Compound; Symmetry; Functional; Rashba coefficient of the conduction edge in r2SCAN [eV Å]; Share of the conduction edge's spins on one axis in r2SCAN [%]; Overall share of the conduction edge's spins on one axis in r2SCAN [%]; Valley splitting of the valence edge in r2SCAN [meV]
PbInSeBr; R3m; r2SCAN with spin-orbit coupling; 1.60; 50; 50; 0.000